HSEsol gives an oxygen–zinc divacancy in wurtzite ZnO (lowest-energy configuration for each charge state) (remark: not checked against measurements) a lowest principal elastic dipole moment at charge 0 (positive sign: defect expands the lattice) of 7.0 eV, a P2 (q = 0), elastic dipole tensor eigenvalue with P1 ≤ P2 ≤ P3 (positive for expansion) of 8.2 eV and a largest eigenvalue of the defect force-dipole tensor at charge 0 (positive when the defect expands the lattice) of 8.5 eV.
r²SCAN+rVV10 gives a surface O atom (bonded to Ga, and to Ti of the adsorbate; 0.3 Å above the adsorbate-free surface's top heavy atom) beside reacted Ti(NMe2)4 (split into C6H18N3Ti (on O and Zn) and C2H6N (on Ga)) on pristine surface of amorphous InGaZnO4 (surface coverage 0.86 nm⁻²) (remark: one small patch, and a learned potential made the glass; other products may be lower) an O–Ga bond length of 1.86 Å and a d(O–Ti_ads) of 1.75 Å.
r²SCAN gives the O atom (of those within 4 Å) whose 1s level changes most at interstitial H (charge -1) in a-In–Ga–Zn–O with cation ratio In:Ga:Zn = 5:1:3 (remark: such values missed their lab check; a learned potential made the glass; some sites include a lasting rearrangement of the glass; most sites probably have a lower form) a ¹⁷O NMR quadrupolar coupling magnitude abs(C_Q), averaged over 16 sites of 3.27 MHz, a minimum absolute nuclear quadrupole coupling constant C_Q of oxygen-17 among 16 sites of 0.83 MHz, a maximum absolute nuclear quadrupole coupling constant C_Q of oxygen-17 among 16 sites of 5.75 MHz, a 1σ width of the distribution of oxygen-17 quadrupolar coupling (C_Q) magnitudes over 16 sites of 1.69 MHz, a site-averaged magnitude of C_Q for ¹⁷O coordinated to 2 In and 2 Zn (3 sites) of 2.13 MHz and a size of the quadrupole coupling C_Q of ¹⁷O (mean over the 3 sites where it's bonded to 4 In) of 2.40 MHz.
RPBE//r²SCAN+rVV10 gives the reaction HF(g) → HF(surface, split or whole) on fluorinated monoclinic ZrO2(001) with a bridging F density of 7.5 nm⁻², after HF adsorption at 5.6 nm⁻² (lateral cell area of 1.07 nm²) (remark: not checked against measurements; a rebuilt layer, which a real surface needn't reach) a mean reaction energy between zero coverage and this coverage of -0.74 eV and an incremental reaction energy, averaged from 3.7 per nm² up to this coverage of -0.42 eV.
PBE0-D3(BJ) predicts that gaseous ZnMe(SiCl3) has an electric dipole moment of 2.73 D, an orbital energy of the HOMO of -7.55 eV, a calculated energy difference between the LUMO and the HOMO of 6.16 eV, a ZPE of 108.8 kJ/mol, a standard entropy S° at 298 K of 414 J/(mol K) and a strongest infrared absorption peak, harmonic wavenumber of 556 cm-1.
a collision-limit estimate on r²SCAN-D4//PBE0-D3(BJ) predicts that the gas-phase reaction AlMe2(OSiMe3) → AlMe2 + OSiMe3 (remark: not checked against measurements) has a common logarithm of an upper bound on the high-pressure-limit rate constant in s⁻¹ at 200 °C of -41.0, a common logarithm of an upper bound on the high-pressure-limit rate constant in s⁻¹ at 300 °C of -30.5 and a common logarithm of an upper bound on the high-pressure-limit rate constant in s⁻¹ at 400 °C of -23.1.
PBE0-D3(BJ)//ωB97X-D3(BJ) predicts that the gas-phase dissociative ionization e⁻ + HfCpF2 → HfCpF⁺ + F + 2 e⁻ (remark: not checked against measurements) has a 0 K thermochemical threshold energy of 13.08 eV.
PBEsol gives a carbon interstitial defect in beta-Ga2O3 (lowest-energy state along the hop path) (remark: not checked against measurements) a relaxation volume in charge state 0 of 13.1 Å^3.
r²SCAN+rVV10 predicts that a P4mm PbTiO3(001) slab between two RuO2-terminated SrRuO3(001) electrodes held at the same potential (monodomain ferroelectric of 17 cation planes with PbO terminations, biaxially strained by -1%, cubic-perovskite-type SrRuO3 epitaxially strained to it, atomically sharp interfaces, planes counted from the interface with negative bound polarization charge) (remark: not checked against measurements) has an average cation Bader charge in cation layer 1 of 1.46 e, an average cation Bader charge in cation layer 2 of 2.29 e, an average cation Bader charge in cation layer 3 of 1.43 e, an average cation Bader charge in cation layer 4 of 2.30 e, an average cation Bader charge in cation layer 5 of 1.43 e and an average cation Bader charge in cation layer 6 of 2.30 e.
RPBE + Boltzmann transport gives LiPdIn2 (space group Fm-3m) (remark: the same calculation in r2SCAN missed its lab check) a ρph(295 K) of 10.5 μΩ cm, a ρph(373 K) of 13.3 μΩ cm and a ρph(673 K) of 24.4 μΩ cm.
r²SCAN-D4//PBE0-D3(BJ) predicts that the gas-phase reaction InH2(nPr) → InH + C3H8 (remark: not checked against measurements) has a ΔrH(298 K) of -19.4 kJ/mol.
r²SCAN+rVV10 predicts that the reaction Si-H* + AsH3 → Si-AsH2* + H2 on Si(100)-(2×1):H with one H per dimer atom (lateral cell area: 1.18 nm²) (remark: not checked against measurements) has an adsorbed-product state energy with respect to the isolated reactants of -0.42 eV, an energy of the separated products relative to the separated reactants of -0.41 eV and a byproduct desorption energy, E_des of 0.02 eV.
optB88-vdW//r²SCAN+rVV10 predicts that the reaction HfCl4 → HfCl3* + Cl* at a full inhibitor layer of iodoethane (bound by EtI → C2H5* + I*; 1.7 per nm²), less one molecule per cell, on amorphous HfO2 with 6.7×10¹⁴ OH/cm² (lateral cell area: 1.19 nm²) (remark: not checked against measurements; one patch of a glass that a learned potential made) has an apparent activation energy relative to the separated reactants of -1.18 eV, an activation energy from the adsorbed state of 1.16 eV, a change in transition-state energy on inhibition, inhibited minus uninhibited, most favourable site on each surface of 0.82 eV and an adsorbed-product state energy with respect to the isolated reactants of -1.29 eV.
HSE06 ΔSCF gives a Ga atom (bonded to 5 O at 1.87 to 2.03 Å; 5.6 Å into the amorphous InGaZnO4 from the interface) in a stack of amorphous Al2O3 on amorphous InGaZnO4 (remark: atoms' shifts narrowly missed their lab check; one small model of the interface) a Ga 2p BE shift (reference: mean peak position inside the amorphous InGaZnO4 film) of -0.06 eV.
r²SCAN gives an osmium substitutional on silicon in 4H-SiC (lowest-energy configuration for each charge state) (remark: not checked against measurements) a charge-state -1 relaxation volume, Fermi level pinned to the valence band edge of 6.8 Å^3, a relaxation volume for q = -1, EF at the CBM of 6.5 Å^3, a strain derivative of the defect formation energy, dE_f/dε, for biaxial tension in the (001) plane, q = -1, EF at the VBM of -105 meV/% and a formation energy strain slope, uniaxial tension ∥ [100], q = -1, EF − E_VBM = 0 of -42 meV/%.
r²SCAN+rVV10//rev-vdW-DF2 gives AlH(CH3)Cl adsorbed on Al/Rh-terminated RhAl(110) (remark: the same calculation in rev-vdW-DF2 missed its lab check on binding energies) a harmonic Gibbs free energy of adsorption at 10 Pa and 200 °C of -1.66 eV, a harmonic Gibbs free energy of adsorption at 10 Pa and 300 °C of -1.39 eV and a harmonic Gibbs free energy of adsorption at 10 Pa and 400 °C of -1.13 eV.
ωB97M-V//ωB97X-D3(BJ) predicts that gaseous V(OMe)2 (name: dimethoxovanadium) has an E(cation//cation) − E(cation//neutral) of -0.20 eV and an energy of the optimised anion relative to the vertically formed anion of -0.02 eV.
r²SCAN predicts that an O atom (bonded to 3 In and 1 Ga at 1.95 to 2.30 Å) in In-Ga-O in the amorphous phase (In:Ga at. ratio 3:1) (no defects, quench #4) (remark: such values missed their lab check; a learned potential made the glass) has a ¹⁷O quadrupole coupling constant (C_Q) of -2.19 MHz and a η (EFG) of 0.86.
r²SCAN-D4/SMD//B3LYP-D4 with no outer waters predicts that the aqueous conversion of [Cu(H2NSO3)(H2O)3] (roughly tetrahedral, singlet, ligand bound by 1 amide N) to [Cu(H2NSO3)(H2O)] (linear, singlet, ligand bound by 1 amide N) (balanced by liquid water; ligand, in any protonation state: sulfamate) (remark: not checked against measurements) has a standard Gibbs energy change (ΔG°, 25 °C) of -0.5 kJ/mol.
ωB97X-D3(BJ) gives gaseous Al(O)Me⁻ (doublet, anion of: methyloxoaluminium) an Al Hirshfeld charge of 0.07 e, an O Hirshfeld charge of -0.73 e, a sum of Hirshfeld atomic charges over the CH3 ligand of -0.33 e, a spin population (Hirshfeld) of the aluminum atom of 0.72, a spin population (Hirshfeld) of the oxygen atom of 0.12 and a spin population on the CH₃ ligand from Hirshfeld analysis of 0.16.
r²SCAN+rVV10//rev-vdW-DF2 predicts that the dissociation of adsorbed N2H4 into 2 adsorbed NH2 on Ir(111) with 7.8 preadsorbed NH per nm² (simulation cell of 1.03 nm² in the surface plane) (remark: the same calculation in rev-vdW-DF2 missed its lab check on clean surfaces' barriers; the layer rearranges into a higher form than its reference, and a lower one may exist; the barrier may be too high, as the path starts above the reactants' lowest state) has an activation energy from the adsorbed reactant of 0.60 eV.
LAK on r²SCAN geometries predicts that an O atom (neighbours Ga at 1.86 Å (which has 4 O), Ga at 1.89 Å (3 O), Ga at 1.90 Å (4 O); 2.96 Å from the defect) at an O vacancy (charge +1; the missing O was bonded to 2 Ga and 2 Zn; nearest metals Ga at 1.8 Å, Zn at 2.0 Å, Zn at 2.2 Å, Ga at 2.3 Å and Ga at 3.2 Å) in Ga-Zn-O in the amorphous phase (Ga:Zn at. ratio 5:1) (remark: a learned potential made the glass; this form is never the stable one in HSE06) has a spin-up minus spin-down s-electron count in the atomic PAW sphere of 0.008 electrons and a p-electron spin moment of the atom within its PAW sphere of 0.047 electrons.
harmonic transition-state theory on r²SCAN+rVV10//rev-vdW-DF2 gives the reaction CH2CO* → CH2* + CO* on Ni(111) (remark: the same calculation in rev-vdW-DF2 missed its lab check on barriers) a log10 k_fwd (s⁻¹) at 200 °C of 9.3, a log10 k_fwd (s⁻¹) at 300 °C of 10.0, a log10 k_fwd (s⁻¹) at 400 °C of 10.5, a 300 °C reverse rate constant per site at unit coverages, log10(k/s⁻¹) of 2.8 and a log10 of the reaction probability per gas-surface collision at 300 °C of 0.0.
B2GP-PLYP-D3(BJ)//ωB97X-D3(BJ) predicts that gaseous ZnMe(NEt2) (name: (diethylamido)(methyl)zinc) (remark: not checked against measurements; the ion is at best metastable) has an adiabatic EA of -0.47 eV and a vertical detachment energy (VDE) of the anion of 0.57 eV.